Computed values

Q: What does DFT-r2SCAN give for H diffusion in fcc Rh (bulk) (remark: this method missed its lab check)?
A: The migration barrier of the interstitial H is 0.38 eV.

Q: What does RPBE give for diffusion of H along the coincidence interface between Rh(111) and N-terminated TiN(111) (matched at 16:13 surface cells, rotated by 13.9°, TiN strained by -0.4% and -0.4%) (remark: the same calculation in r2SCAN missed its lab check; an idealized interface)?
A: The E_m(H_i) along [-101] is 0.31 eV and the E_m(H_i) along [1-21] is 0.31 eV.